Simulation summary

Calculations on a PuRh3(111) slab in #221 (11.4 Å film) with r²SCAN yield a surface energy σ of 1.9 J/m².
Calculations on Ba2MoO4 in #139 with r²SCAN yield a lattice parameter along the a axis of 3.988 Å, a lattice constant c of 13.64 Å, a crystal density of 6.653 g/cc, a mean nearest-neighbour (NN) spacing of 2.226 Å and a shortest interatomic contact of 1.994 Å.
With PET-OMat-S (machine-learned potential), we obtain for Co2PtNi3 in Amm2 a bulk modulus B of 188 GPa.
Calculations on a Hf3Ge2(101) slab in #127 (6.5 Å film) with optB88-vdW yield a mean density of states in a window of roughly ±0.2 eV centred on EF of 0.915 states/eV per atom.
With HISS, we obtain for ZnPb3Se4 in #221 a bulk modulus B of 56 GPa.
Calculations on BaSr2Fe2PbO9 in #164 with TM yield a mean density of states in a window of roughly ±0.4 eV centred on EF of 0.215 states/eV per atom, a spin polarisation in the vicinity of the Fermi level of -14.15 % and a maximum site-projected spin moment of 3.231 Bohr magnetons.
With GGA-PBEsol, we obtain for InAuNiSn in #12 a calculated electronic band gap of 0.0 eV.
With HLE17, we obtain for Hf2ZrTiSe8 in C2/m a hole effective mass mh* harmonically averaged over directions of 0.276 m_e.
With GGA-PBEsol, we obtain for a Ni8N(111) slab in #225 (4.1 Å film) (remark: doubtful) a net spin moment of 0.3 μB per atom.
Calculations on Ni_Pd^0 in PdNiIn2 in #225 (32-atom cell) with r²SCAN yield a mean outward displacement of first-shell atoms from the defect site of -0.053 Å and a maximum host-atom displacement Δr_max of 0.053 Å.
With GGA-PBEsol, we obtain for V_As^0 (next to 2 Al, 1 Ga and 1 In) in In3Ga2Al3As8 in #16 (32-atom cell) (remark: doubtful) a M_tot per cell of 0.297 Bohr magnetons and a maximum site-projected spin moment of 0.037 Bohr magnetons.
Calculations on the (11-20) surface of In3Ga2P2Sb3 in R3m (6.5 Å film) with LDA yield a valence band maximum below the vacuum level of 5.0 eV.
Calculations on a NaBaAgSnSe4(100) slab in #82 (11.1 Å film) with r²SCAN yield a surface energy σ of 0.3 J/m².
Calculations on V_Te^0 in K2Cd2STe2 in #12 (28-atom cell) with HSE yield a mean outward displacement of first-shell atoms from the defect site of -0.320 Å and a maximum host-atom displacement Δr_max of 0.517 Å.
With r²SCAN, we obtain for O substituting for P (site 2 of 3) in GaAl5P6 in P31m (1 in 18) a lattice parameter along the a axis of 6.625 Å, a lattice constant c of 6.282 Å, an avg. dopant–NN distance (4 neighbors) of 2.079 Å and a change in average atomic volume of -3.017 %.
Calculations on a neutral Sr vacancy in SrLa2Ag in P4mm (32-atom cell) with GGA-PBEsol yield a mean density of states in a window of roughly ±0.4 eV centred on EF of 1.173 states/eV per atom.
Calculations on Sr7CaRu4Ga4 in #160 with r²SCAN yield a ΔEf of -0.2 eV atom⁻¹.
With r2SCAN+SOC, we obtain for V_Cd^0 (site 3 of 4) in Cd7ZnS8 in #44 (32-atom cell, from the pure elements) (remark: doubtful: it includes the strain energy of another functional's geometry) a ΔEf of 3.2 eV.
With GGA-PBEsol, we obtain for Pt_Pd in NbPdSi in #62 (1 in 8) a substitution energy of -0.4 eV.
With AM05, we obtain for V_Sr^0 (6-fold site) in Sr4HfO6 in #167 (44-atom cell) a M_tot per cell of 2.001 Bohr magnetons and a maximum site-projected spin moment of 0.184 Bohr magnetons.
Calculations on the (101) surface of Y6In3O2 in I4/mmm (13.7 Å film) with GGA-PBEsol yield a mean density of states in a window of roughly ±0.2 eV centred on EF of 0.666 states/eV per atom.
Calculations on YAgPb2S4 in P2/m with r²SCAN yield a modulus of rigidity (Hill average) of 27.43 GPa, a modulus of elasticity (Hill average) of 72.29 GPa, a νH of 0.318, an aggregate compressional wave velocity VP of 4.002 km/s, a vt (polycrystal) of 2.069 km/s and an elastic-constant Debye temperature TD of 239.2 K.
Calculations on V_Sb^0 in Sc2Ti2BiSb in #107 (30-atom cell) with r²SCAN yield a mean density of states in a window of roughly ±0.4 eV centred on EF of 1.130 states/eV per atom.
With HSEsol, we obtain for a TaTi2C3(10-10) slab in #164 (10.7 Å film) a calculated electronic band gap of 0.0 eV.